First-principles data

Formula; Case; Method; Remark; Result
non-crystalline In-Zn oxide of metal composition In:Zn = 2:1; In atom (bonded to 6 O at 2.08 to 2.42 Å), sample 5, generated by quenching, no defect introduced; r2SCAN; "such values missed their lab check, which had only other elements; a learned potential made the glass"; "C_Q (e²qQ/h) of ¹¹⁵In -157 MHz; electric field gradient asymmetry parameter 0.57"
amorphous In-Ga oxide (In:Ga = 2:1); "In atom (bonded to 5 O; 3.88 Å from the defect) at an O vacancy holding two H (charge +2; as one H on metal and a hydroxyl; the missing O was bonded to 1 In and 2 Ga; nearest metals Ga at 2.0 Å, Ga at 2.1 Å, In at 2.4 Å, In at 3.0 Å and Ga at 3.7 Å)"; LAK on r²SCAN geometries; "such values missed their lab check, which had only other elements; a learned potential made the glass"; C_Q (e²qQ/h) of ¹¹⁵In 129 MHz
non-crystalline In-Ga oxide of metal composition In:Ga = 1:2; In atom (bonded to 7 O at 2.08 to 2.62 Å), sample 7, generated by quenching, no defect introduced; HSE06 on r²SCAN geometries; "such values missed their lab check, which had only other elements; a learned potential made the glass"; C_Q (e²qQ/h) of ¹¹⁵In -274 MHz
non-crystalline In-Ga oxide of metal composition In:Ga = 1:5; "In atom (bonded to 5 O; 3.67 Å from the defect) at an O vacancy (charge 0; the missing O was bonded to 1 In and 2 Ga; nearest metals Ga at 1.4 Å, In at 1.7 Å, Ga at 2.6 Å, Ga at 3.5 Å and Ga at 3.5 Å)"; r2SCAN; "such values missed their lab check, which had only other elements; a learned potential made the glass; includes a lasting rearrangement of the glass"; "C_Q (e²qQ/h) of ¹¹⁵In 162 MHz; electric field gradient asymmetry parameter 0.52"
non-crystalline In-Zn oxide of metal composition In:Zn = 5:1; "In atom (bonded to 5 O and 1 H; to 6 O without the defect; 1.90 Å from the defect) at interstitial H (charge -1; as H on metal; nearest metals Zn at 1.7 Å, In at 1.9 Å, In at 2.3 Å, In at 3.1 Å and In at 3.4 Å)"; HSE06 on r²SCAN geometries; "such values missed their lab check, which had only other elements; a learned potential made the glass; usually not the lowest form at this charge"; C_Q (e²qQ/h) of ¹¹⁵In 270 MHz
non-crystalline In–Ga–Zn oxide with [In]:[Ga]:[Zn] = 3:2:1; "In atom (bonded to 6 O; 3.81 Å from the defect) at an O vacancy (charge +2; the missing O was bonded to 4 In; nearest metals In at 2.4 Å, In at 2.4 Å, In at 2.6 Å, In at 2.7 Å and Ga at 3.3 Å)"; LAK on r²SCAN geometries; "such values missed their lab check, which had only other elements; a learned potential made the glass; includes a lasting rearrangement of the glass"; C_Q (e²qQ/h) of ¹¹⁵In -336 MHz
non-crystalline In-Zn oxide of metal composition In:Zn = 1:3; "In atom (neighbours O at 2.07, 2.08, 2.17, 2.23 and 2.24 Å; nearest metal Zn at 3.08 Å; 3.94 Å from the defect) at an O vacancy (charge +2; the missing O was bonded to 3 In and 1 Zn; nearest metals In at 2.0 Å, Zn at 2.3 Å, In at 2.4 Å, In at 2.7 Å and In at 3.5 Å)"; r2SCAN; "such values missed their lab check, which had only other elements; a learned potential made the glass; includes a lasting rearrangement of the glass; the sign means little, as η is near 1"; "C_Q (e²qQ/h) of ¹¹⁵In 305 MHz; electric field gradient asymmetry parameter 0.93"
non-crystalline In-Ga oxide of metal composition In:Ga = 3:1; "In atom (with a share of the trapped electrons; neighbours O at 2.15, 2.19, 2.23, 2.25 and 2.51 Å; nearest metal Ga at 2.87 Å; 5.15 Å from the defect) at interstitial H (charge -1; as a hydroxyl; nearest metals In at 2.4 Å, In at 2.6 Å, In at 2.8 Å, In at 2.8 Å and In at 3.5 Å)"; r2SCAN; "such values missed their lab check, which had only other elements; a learned potential made the glass; it may ionize in a larger cell; metals trap two of the electrons, and in HSE06 such forms are almost never as stable as charge +1; includes a lasting rearrangement of the glass"; "C_Q (e²qQ/h) of ¹¹⁵In -207 MHz; electric field gradient asymmetry parameter 0.86"
non-crystalline In-Ga oxide of metal composition In:Ga = 1:1; "In atom (bonded to 5 O; 3.78 Å from the defect) at an O vacancy (charge +2; the missing O was bonded to 2 In and 2 Ga; nearest metals Ga at 2.0 Å, Ga at 2.1 Å, In at 2.4 Å, In at 2.5 Å and Ga at 3.2 Å)"; HSE06 on r²SCAN geometries; "such values missed their lab check, which had only other elements; a learned potential made the glass"; C_Q (e²qQ/h) of ¹¹⁵In -221 MHz
amorphous In-Ga-Zn oxide (In:Ga:Zn = 10:1:1); In atom (bonded to 7 O at 2.10 to 2.56 Å), defect-free, quenched sample 6; r2SCAN; "such values missed their lab check, which had only other elements; a learned potential made the glass"; "C_Q (e²qQ/h) of ¹¹⁵In -198 MHz; electric field gradient asymmetry parameter 0.23"
non-crystalline In–Ga–Zn oxide with [In]:[Ga]:[Zn] = 2:1:3; "In atom (bonded to 5 O; to 6 O without the defect; 2.33 Å from the defect) at an O vacancy holding one H (charge -1; as H on metal; the missing O was bonded to 1 In, 1 Ga and 1 Zn; nearest metals Zn at 1.7 Å, Ga at 1.7 Å, In at 2.3 Å, In at 2.8 Å and Zn at 3.2 Å)"; LAK on r²SCAN geometries; "such values missed their lab check, which had only other elements; a learned potential made the glass; it may ionize in a larger cell; metals trap two of the electrons, and in HSE06 such forms are almost never as stable as charge +1"; C_Q (e²qQ/h) of ¹¹⁵In 198 MHz
non-crystalline In2O3; "In atom (bonded to 6 O; 2.85 Å from the defect) at interstitial H (charge +1; as a hydroxyl; nearest metals In at 2.5 Å, In at 2.6 Å, In at 2.7 Å, In at 2.8 Å and In at 2.9 Å)"; LAK on r²SCAN geometries; "such values missed their lab check, which had only other elements; a learned potential made the glass"; C_Q (e²qQ/h) of ¹¹⁵In -223 MHz
non-crystalline In–Ga–Zn oxide with [In]:[Ga]:[Zn] = 1:4:1; "In atom (bonded to 6 O; 2.76 Å from the defect) at interstitial H (charge -1; as a hydroxyl; nearest metals Ga at 2.5 Å, Ga at 2.6 Å, In at 2.8 Å, Ga at 2.8 Å and Ga at 3.6 Å)"; r2SCAN; "such values missed their lab check, which had only other elements; a learned potential made the glass; metals trap two of the electrons, and in HSE06 such forms are almost never as stable as charge +1; the sign means little, as η is near 1"; "C_Q (e²qQ/h) of ¹¹⁵In -159 MHz; electric field gradient asymmetry parameter 0.97"
non-crystalline In-Zn oxide of metal composition In:Zn = 1:1; In atom (bonded to 5 O at 2.05 to 2.44 Å), sample 7, generated by quenching, no defect introduced; r2SCAN; "such values missed their lab check, which had only other elements; a learned potential made the glass"; "C_Q (e²qQ/h) of ¹¹⁵In 196 MHz; electric field gradient asymmetry parameter 0.79"
non-crystalline In–Ga–Zn oxide with [In]:[Ga]:[Zn] = 3:1:1; "In atom (with a share of the trapped electrons; neighbours O at 2.17, 2.18 and 2.19 Å; nearest metal Zn at 3.01 Å; 1.89 Å from the defect) at an O vacancy with one H 2.7 Å away (charge -1; as H on metal; the missing O was bonded to 4 In; the metals nearest to the vacant site are In at 1.9 Å, In at 2.3 Å, In at 2.6 Å, In at 2.7 Å and In at 2.8 Å)"; LAK on r²SCAN geometries; "such values missed their lab check, which had only other elements; a learned potential made the glass; it may ionize in a larger cell; metals trap two of the electrons, and in HSE06 such forms are almost never as stable as charge +1"; "C_Q (e²qQ/h) of ¹¹⁵In -255 MHz; electric field gradient asymmetry parameter 0.17"
amorphous In-Ga-Zn oxide (In:Ga:Zn = 2:3:1); "In atom (bonded to 4 O; to 5 O without the defect; 2.37 Å from the defect) at an O vacancy holding one H (charge +1; as H on metal; the missing O was bonded to 2 In and 2 Ga; nearest metals Ga at 1.9 Å, Ga at 2.2 Å, In at 2.4 Å, In at 2.4 Å and Zn at 3.5 Å)"; HSE06 on r²SCAN geometries; "such values missed their lab check, which had only other elements; a learned potential made the glass"; C_Q (e²qQ/h) of ¹¹⁵In 440 MHz
amorphous In-Ga-Zn oxide (In:Ga:Zn = 3:1:2); "In atom (bonded to 5 O; to 6 O without the defect; 2.29 Å from the defect) at an O vacancy holding one H (charge +1; as H on metal; the missing O was bonded to 3 In and 1 Ga; nearest metals Ga at 1.9 Å, In at 2.2 Å, In at 2.3 Å, In at 2.7 Å and Zn at 3.0 Å)"; LAK on r²SCAN geometries; "such values missed their lab check, which had only other elements; a learned potential made the glass"; C_Q (e²qQ/h) of ¹¹⁵In 89 MHz
non-crystalline In–Ga–Zn oxide with [In]:[Ga]:[Zn] = 5:1:3; In atom (bonded to 6 O at 2.08 to 2.37 Å), sample 6, generated by quenching, no defect introduced; r2SCAN; "such values missed their lab check, which had only other elements; a learned potential made the glass"; "C_Q (e²qQ/h) of ¹¹⁵In 221 MHz; electric field gradient asymmetry parameter 0.62"
non-crystalline In-Zn oxide of metal composition In:Zn = 1:2; "In atom (bonded to 4 O and 1 H; to 5 O without the defect; 2.11 Å from the defect) at interstitial H (charge -1; as H on metal; nearest metals Zn at 1.8 Å, In at 2.0 Å, In at 2.1 Å, Zn at 2.9 Å and Zn at 2.9 Å)"; HSE06 on r²SCAN geometries; "such values missed their lab check, which had only other elements; a learned potential made the glass; usually not the lowest form at this charge; includes a lasting rearrangement of the glass"; C_Q (e²qQ/h) of ¹¹⁵In -280 MHz
non-crystalline In–Ga–Zn oxide with [In]:[Ga]:[Zn] = 1:2:1; "In atom (bonded to 4 O; 3.60 Å from the defect) at interstitial H (charge -1; as H on metal; nearest metals Ga at 1.6 Å, Ga at 1.8 Å, Ga at 2.8 Å, In at 3.0 Å and Ga at 3.2 Å)"; r2SCAN; "such values missed their lab check, which had only other elements; a learned potential made the glass; usually not the lowest form at this charge"; "C_Q (e²qQ/h) of ¹¹⁵In -213 MHz; electric field gradient asymmetry parameter 0.55"
amorphous In-Ga-Zn oxide (In:Ga:Zn = 4:2:3); "In atom (bonded to 5 O; 3.97 Å from the defect) at an O vacancy holding one H (charge -1; as H on metal; the missing O was bonded to 1 In, 1 Ga and 2 Zn; nearest metals Ga at 1.7 Å, Zn at 1.9 Å, Zn at 1.9 Å, In at 2.6 Å and Ga at 3.2 Å)"; r2SCAN; "such values missed their lab check, which had only other elements; a learned potential made the glass; metals trap two of the electrons, and in HSE06 such forms are almost never as stable as charge +1; the sign means little, as η is near 1"; "C_Q (e²qQ/h) of ¹¹⁵In -163 MHz; electric field gradient asymmetry parameter 0.95"
non-crystalline In–Ga–Zn oxide with [In]:[Ga]:[Zn] = 4:1:1; In atom (bonded to 5 O at 2.07 to 2.26 Å), sample 7, generated by quenching, no defect introduced; HSE06 on r²SCAN geometries; "such values missed their lab check, which had only other elements; a learned potential made the glass"; C_Q (e²qQ/h) of ¹¹⁵In -146 MHz
amorphous In-Ga-Zn oxide (In:Ga:Zn = 1:3:6); "In atom (bonded to 5 O; 3.78 Å from the defect) at interstitial H (charge -1; as a hydroxyl; nearest metals Zn at 2.5 Å, Ga at 2.5 Å, Zn at 2.5 Å, Ga at 2.7 Å and Zn at 3.0 Å)"; r2SCAN; "such values missed their lab check, which had only other elements; a learned potential made the glass; metals trap two of the electrons, and in HSE06 such forms are almost never as stable as charge +1; includes a lasting rearrangement of the glass"; "C_Q (e²qQ/h) of ¹¹⁵In -311 MHz; electric field gradient asymmetry parameter 0.73"
non-crystalline In–Ga–Zn oxide with [In]:[Ga]:[Zn] = 5:1:6; "In atom (neighbours O at 2.01, 2.06, 2.11 and 2.16 Å; nearest metal Zn at 2.92 Å; 2.59 Å from the defect) at an O vacancy (charge +2; the missing O was bonded to 2 In and 1 Ga; nearest metals Ga at 1.8 Å, In at 2.4 Å, In at 2.6 Å, Zn at 3.2 Å and In at 3.5 Å)"; HSE06 on r²SCAN geometries; "such values missed their lab check, which had only other elements; a learned potential made the glass; the sign means little, as η is near 1"; "C_Q (e²qQ/h) of ¹¹⁵In -370 MHz; electric field gradient asymmetry parameter 0.93"